With HSE06 + SOC, we obtain for conduction-band electrons in SrAg₄Sb₂ in R-3m, no. 166 a thermopower at 900 K for a doping level of 1e+18 cm⁻³ of -34 uV/K, a thermopower at 900 K for a doping level of 1e+19 cm⁻³ of -35 uV/K, a thermopower at 900 K for a doping level of 1e+20 cm⁻³ of -37 uV/K and a thermopower at 900 K for a doping level of 1e+21 cm⁻³ of -43 uV/K.